{"compound": "La₂YMn₃P₃O₃", "space_group": "Pmmn, orthorhombic", "method": "DFT-r2SCAN", "computed VBM–CBM gap [eV]": 0.87}
{"compound": "LuCuO2", "space_group": "P63/mmc", "method": "r2SCANh", "computed VBM–CBM gap [eV]": 3.59}